wurtzite GaN (P63mc), Mn on Ga's site next to Zn on Ga's site, charge +1, spin 1, about Cs symmetry, nucleus: N with 1 Mn at 1.75 Å, 2 Ga at 2.02 Å and 1 Zn at 2.18 Å, 1.75 Å from the atom with the most spin
functional: r2SCAN on HSE06 geometries
quadrupolar coupling constant CQ for nitrogen-14: 0.95 MHz
∫(ρ↑ − ρ↓) dV over the atom's Voronoi cell: -0.006 electrons

w-aluminium nitride, Pd at the Al position (Pd(Al)), charge +2, spin 1/2, about Cs symmetry, nucleus: N with 3 Al at 1.96 Å and 1 Pd at 2.00 Å, 2.0 Å from the atom with the most spin
functional: r2SCAN on HSE06 geometries
quadrupolar coupling constant CQ for nitrogen-14: 5.07 MHz
∫(ρ↑ − ρ↓) dV over the atom's Voronoi cell: 0.015 electrons

β-trisilicon tetranitride (P6₃/m), Ag at the Si position (Ag(Si)), charge +1, spin 2, about Cs symmetry, nucleus: N with 2 Si at 1.76 Å and 1 Ag at 2.03 Å, with the most spin
functional: r2SCAN on HSE06 geometries
remark: the ground state is unsure
quadrupolar coupling constant CQ for nitrogen-14: 1.92 MHz
∫(ρ↑ − ρ↓) dV over the atom's Voronoi cell: 0.860 electrons

cubic boron nitride, C at the B position neighboring S at the N position (C(B)–S(N)), charge +1, spin 1/2, about C3v symmetry, nucleus: N with 1 C at 1.46 Å and 3 B at 1.56 to 1.61 Å, 1.46 Å from the atom with the most spin, mean of 3 alike
functional: r2SCAN on HSE06 geometries
quadrupolar coupling constant CQ for nitrogen-14: 2.66 MHz
∫(ρ↑ − ρ↓) dV over the atom's Voronoi cell: 0.003 electrons